DFT results

| Formula | Space group | System | Method | Surface energy [J/m²] |
|---|---|---|---|---|
| NiMgGe₂O₆ | R3 | (101̄4) slab | r²SCAN+U | 1.38 |
| FeB | Cmcm | (111) slab | r2SCAN | 2.17 |
| NaCeSe2 | R-3m | (10-14) surface | r2SCAN | 0.41 |
| TbLu | P-6m2 | (10-10) surface | r2SCAN | 1.12 |
| GdB₂O₄F | P2₁/c | (102) slab | r2SCAN | 0.70 |
| InMgCuTe₃ | I4̄2d | (106) slab | r2SCAN | 0.40 |
| InSc₃S | Pnma | (010) slab | r²SCAN+rVV10 | 1.48 |
| Pt₇Mn | Fm3̄m | (111) slab | r2SCAN | 1.68 |
| Sn₂Ag₃Li₃ | R3m | (112̄0) slab | r2SCAN | 0.71 |
| Au₇K₄Ge₂ | R3̄m | (011̄5) slab | r2SCAN | 0.47 |
| Ir₃Si₅ | P2₁/c | (021) slab | r2SCAN | 1.83 |
| chalcopyrite BeGeP₂ | - | (102) slab | r²SCAN+rVV10 | 1.33 |